DFT results

Al2Ga2B3As7 [I-4m2] was studied in r2SCAN, where its lowest zone-center optical phonon frequency (negative if imaginary) equals 58.80 cm-1, its average lattice thermal conductivity at 300 K equals 39.38 W m⁻¹ K⁻¹, its κ_lat ⊥ c at 300 K equals 47.73 W m⁻¹ K⁻¹ and its directionally averaged lattice thermal conductivity at 300 K without isotope scattering equals 40.75 W m⁻¹ K⁻¹.
4H-Ge [P63/mmc] (-1.6% uniaxial strain along [11-20]) was studied in Tersoff (force field), where its lowest zone-center optical phonon frequency (negative if imaginary) equals 75.57 cm-1.
LiY3Mg2 [P4/mmm] was studied in MACE-MPA-0 (machine-learned potential), where its lowest zone-center optical phonon frequency (negative if imaginary) equals 68.57 cm-1.
WRu3Al2 [P4/mmm] (+2% biaxial strain in the (100) plane, other dimensions held) was studied in PBEsol, where its lowest zone-center optical phonon frequency (negative if imaginary) equals 100.6 cm-1.
CuNaF2 [P6_3/mmc] was studied in PBEsol, where its lowest zone-center optical phonon frequency (negative if imaginary) equals -92.63 cm-1, its reflectance R at λ = 589 nm equals 5.822 %, its index of refraction n for 589 nm light equals 1.611, its extinction coefficient at 589 nm equals 0.160, its index of refraction n for 193 nm light equals 1.590 and its extinction coefficient at 193 nm equals 0.617.
Li2Zn2PSb [R3m] was studied in r2SCAN, where its lowest zone-center optical phonon frequency (negative if imaginary) equals 67.23 cm-1.
Within PBEsol, ordered Ga0.8Al0.2Sb [Imm2] is found to have a lowest zone-center optical phonon frequency (negative if imaginary) of 45.95 cm-1.
Within r2SCAN, MgLuNS [P4/mmm] is found to have a lowest zone-center optical phonon frequency (negative if imaginary) of -231.3 cm-1, an orientationally averaged electronic relative permittivity ε_r,∞ of 7.035 and a mean long-wavelength refractive index of 2.652.
Within PBEsol, AlIrTa [I4mm] is found to have a lowest zone-center optical phonon frequency (negative if imaginary) of 137.3 cm-1, a ρ_ph(300 K) in the ab plane of 33.70 uOhm cm, a ρ_c (phonon-limited, 300 K) of 22.07 uOhm cm, a λ_e-ph of 0.526 and an electron mean free path (EMFP) at 300 K of 4.947 nm.
MgCaRb2F6 [Fm-3m] was studied in LDA, where its lowest zone-center optical phonon frequency (negative if imaginary) equals 73.21 cm-1.
TaFeF6 [Fm-3m] was studied in r2SCAN (remark: doubtful: the run may have ended in a false, metastable or unconverged electronic or spin state), where its lowest zone-center optical phonon frequency (negative if imaginary) equals -726.4 cm-1.
SnZn2SrGe [I4mm] was studied in HSE06, where its lowest zone-center optical phonon frequency (negative if imaginary) equals -57.62 cm-1.
Within PET-OMAD-S (machine-learned potential), PtMo [Pmma] ([010], [001] shear strain component = +2.4%) is found to have a lowest zone-center optical phonon frequency (negative if imaginary) of 92.49 cm-1.
CuPdSb2 [P-3m1] was studied in PBEsol, where its lowest zone-center optical phonon frequency (negative if imaginary) equals 93.05 cm-1, its ρ_ph(300 K) in the ab plane equals 10.95 uOhm cm, its ρ_c (phonon-limited, 300 K) equals 15.32 uOhm cm, its λ_e-ph equals 0.456 and its electron mean free path (EMFP) at 300 K equals 9.084 nm.
Within r2SCAN, Sc4GeO8 [C2/m] is found to have a lowest zone-center optical phonon frequency (negative if imaginary) of 105.4 cm-1, an orientationally averaged electronic relative permittivity ε_r,∞ of 4.079 and a mean long-wavelength refractive index of 2.020.
powellite (calcium molybdate) (+2% uniaxial strain parallel to [001]) was studied in r2SCAN, where its lowest zone-center optical phonon frequency (negative if imaginary) equals 107.9 cm-1, its orientationally averaged electronic relative permittivity ε_r,∞ equals 3.709, its mean long-wavelength refractive index equals 1.926 and its optical birefringence (extraordinary minus ordinary) equals 0.004. Experimentally, unstrained CaMoO4 (powellite, I41/a) has a size of the birefringence of 0.011 (at 589 nm). Experimentally, unstrained CaMoO4 (powellite, tetragonal, I41/a) has a refractive index of 1.974 (at 589 nm).
Within PBEsol, In3N2As [P63mc] is found to have a lowest zone-center optical phonon frequency (negative if imaginary) of 20.32 cm-1.
Within PET-OMat-S (machine-learned potential), LaPtCu4 [F-43m] is found to have a lowest zone-center optical phonon frequency (negative if imaginary) of 60.67 cm-1.
Within Stillinger-Weber (force field), ordered Hg0.5Zn0.5Se [Cm] is found to have a lowest zone-center optical phonon frequency (negative if imaginary) of 50.95 cm-1.
Within r2SCAN, Sr3Ca3SnS8 [R-3m] (+3% uniaxial strain along [11-20], other dimensions held) is found to have a lowest zone-center optical phonon frequency (negative if imaginary) of 74.11 cm-1, an orientationally averaged electronic relative permittivity ε_r,∞ of 4.453 and a mean long-wavelength refractive index of 2.110.
Within HSE06, InCoPt2 [P4/mmm] (in the Pt2AuIn lattice) is found to have a lowest zone-center optical phonon frequency (negative if imaginary) of 80.49 cm-1.
ordered Al0.25Ga0.75P [P3m1] was studied in r2SCAN, where its lowest zone-center optical phonon frequency (negative if imaginary) equals 68.02 cm-1.
Ca2SrSSe2 [Immm] (-1.2% equibiaxial strain in (001)) was studied in PBEsol, where its lowest zone-center optical phonon frequency (negative if imaginary) equals 109.9 cm-1, its orientationally averaged electronic relative permittivity ε_r,∞ equals 5.560 and its mean long-wavelength refractive index equals 2.358.
Within PET-OMAD-S (machine-learned potential), In2Al3P4As [R3m] is found to have a lowest zone-center optical phonon frequency (negative if imaginary) of 39.31 cm-1.